Computed values

an α-In₂Se₃-type monolayer of AlGaSe₂Te with Se-Al-Te-Ga-Se stacking from the bottom (the polar form is the one with its fourfold metal below, in the reversed form with its fourfold metal above, on the polar form's lattice) was studied in r²SCAN+rVV10 (remark: not checked against measurements; the polar form is unstable), where its Al–Se interatomic distance around Al with 6 nearest neighbours equals 2.52 angstrom, its Al–Te interatomic distance around Al with 6 nearest neighbours equals 2.82 angstrom, its Ga–Se interatomic distance around Ga with 4 nearest neighbours equals 2.49 angstrom and its Ga–Te interatomic distance around Ga with 4 nearest neighbours equals 2.53 angstrom.